DFT results

With GGA-PBEsol, we obtain for a (010) slab of WMn in Cmmm, no. 65 (6.4 Å thin film) an average nearest-neighbor distance of 2.529 Å, a slab thickness d between the centres of the outermost atoms of 4.282 Å and a minimum atomic pair distance r$_{min}$ of 2.504 Å.
With GGA-PBE, we obtain for the (001) surface of ZrTa2C3 in Immm (4.8 Å film) an average nearest-neighbor distance of 2.218 Å, a slab thickness d between the centres of the outermost atoms of 3.341 Å and a minimum atomic pair distance r$_{min}$ of 2.153 Å.
Calculations on a (11$\bar{2}$0) slab of In$_{2}$NAs in P3m1, no. 156 (5.8 Å thin film) with GGA-PBEsol yield an average nearest-neighbor distance of 2.241 Å, a slab thickness d between the centres of the outermost atoms of 4.849 Å and a minimum atomic pair distance r$_{min}$ of 2.075 Å.
Calculations on a (001) slab of ScGaO$_{3}$ in C2/m, no. 12 (5.9 Å thin film) with GGA-PBE yield an average nearest-neighbor distance of 1.882 Å, a slab thickness d between the centres of the outermost atoms of 4.604 Å and a minimum atomic pair distance r$_{min}$ of 1.808 Å.
Calculations on a (010) slab of ZrTa$_{3}$C$_{4}$ in P2$_{1}$/m, no. 11 (4.8 Å thin film) with GGA-PBE yield an average nearest-neighbor distance of 2.179 Å, a slab thickness d between the centres of the outermost atoms of 3.267 Å and a minimum atomic pair distance r$_{min}$ of 2.113 Å.
Calculations on a (10$\bar{1}$0) slab of ScInN$_{2}$ in R$\bar{3}$m, no. 166 (3.8 Å thin film) with GGA-PBEsol yield an average nearest-neighbor distance of 2.121 Å, a slab thickness d between the centres of the outermost atoms of 2.380 Å and a minimum atomic pair distance r$_{min}$ of 2.051 Å.
With PBE+D3(BJ), we obtain for a sheet of 2H-tantalum disulfide (1-layer) an average nearest-neighbor distance of 2.472 Å, a vertical distance between the top and bottom atoms of 3.135 Å and an a-axis lattice constant of 3.311 Å.
Calculations on a (001) slab of Mn$_{2}$Fe$_{3}$ in Fmmm, no. 69 (9.9 Å thin film) with GGA-PBEsol yield an average nearest-neighbor distance of 2.385 Å, a slab thickness d between the centres of the outermost atoms of 7.851 Å and a minimum atomic pair distance r$_{min}$ of 2.383 Å.
Calculations on a (11$\bar{2}$0) slab of CaGaAl$_{2}$As in P3m1, no. 156 (6.3 Å thin film) with GGA-PBE yield an average nearest-neighbor distance of 2.683 Å, a slab thickness d between the centres of the outermost atoms of 5.079 Å and a minimum atomic pair distance r$_{min}$ of 2.548 Å.
With GGA-PBEsol, we obtain for a (010) slab of PdAg$_{2}$ZnAl$_{4}$ in Amm2, no. 38 (7.4 Å thin film) an average nearest-neighbor distance of 2.583 Å, a slab thickness d between the centres of the outermost atoms of 5.987 Å and a minimum atomic pair distance r$_{min}$ of 2.492 Å.
With GGA-PBEsol, we obtain for a (11$\bar{2}$0) slab of CuZnO$_{2}$ in P3m1, no. 156 (9.6 Å thin film) an average nearest-neighbor distance of 1.894 Å, a slab thickness d between the centres of the outermost atoms of 8.158 Å and a minimum atomic pair distance r$_{min}$ of 1.821 Å.
With GGA-PBEsol, we obtain for the (110) surface of Li2ZnGe in F-43m (8.6 Å film) an average nearest-neighbor distance of 2.556 Å, a slab thickness d between the centres of the outermost atoms of 7.675 Å and a minimum atomic pair distance r$_{min}$ of 2.488 Å.